Within one-shot HSE06 on r2SCAN+rVV10 orbitals and geometries, a free-standing (111) film of 2 cation layers cut from polar orthorhombic (Pca21) ZrO2 (polar axis c, bare) (remark: not checked against measurements) is found to have a polymorph energy of the bulk from which the slab was cut, measured from the monoclinic (P21/c) bulk of 62.4 meV per cation.
a free-standing (100) film of 8 cation layers cut from tetragonal (P42/nmc) HfO2 (indexed on a 3.6 × 3.6 × 5.2 Å cell, at +3% biaxial strain, bare) was studied in HSE06 on r2SCAN+rVV10 geometries (remark: not checked against measurements; the film left that phase as it relaxed, and what it became depends on the search), where its surface excess energy per unit area, averaged over both sides and referenced to the equally strained crystal equals 1.176 J/m^2, its relative energy (unstrained monoclinic P21/c bulk taken as zero) equals 556.1 meV per cation and its magnitude of the vacuum potential step across the slab equals 0.00 eV.
Si on Ga's site next to a vacancy of In in InGaZnO4 (P2/m) (Ga and Zn ordered in rows, charge -1, spin 1/2, on the In site with 6 O at a mean 2.19 Å, about C1 symmetry, nucleus: Ga with 5 O at 1.87 to 2.15 Å, 4.79 Å from the atom with the most spin) was studied in DD-PBE0 on HSE06 geometries (remark: the sign means little, as η is near 1), where its ⁶⁹Ga quadrupole coupling constant equals -7.59 MHz.
Within GGA-PBEsol, Sc-doped rutile TiO$_2$ with 2 Sc replacing Ti and 1 O vacancy per 16 formula units (lowest arrangement found, stress-free, space group P1, the ideal rutile cell's axes a ≤ b, single domain at 0 K and fixed strain) (remark: the same calculation in r2SCAN+rVV10 missed its lab check; the rutile cell can't hold a distortion that may lower it; a very soft mode makes the permittivity uncertain along one axis; the cell is polar, so this may be a frozen ferroelectric's response; undoped rutile TiO2 comes out much too soft) is found to have an average static dielectric constant of 168, a zero-frequency relative permittivity along a of 75.0, a static permittivity in the b direction of 75.8 and a zero-frequency relative permittivity for E ∥ c of 354.